DFT results

According to DFT-HSE06, Zn_Sn in rutile SnO2 (charge 0, spin 1, about C2v symmetry, nucleus: Sn with 6 O at 2.05 to 2.08 Å, 4.8 Å from the atom with the most spin, mean of 4 alike) (remark: a lower, rearranged state exists; the isotropic part lacks core polarization) has a principal ¹¹⁹Sn hyperfine coupling constant of smallest magnitude of 5.40 MHz, an intermediate-magnitude principal value of the ¹¹⁹Sn hyperfine tensor of 6.61 MHz and a largest-magnitude principal value of the ¹¹⁹Sn hyperfine tensor of 6.68 MHz.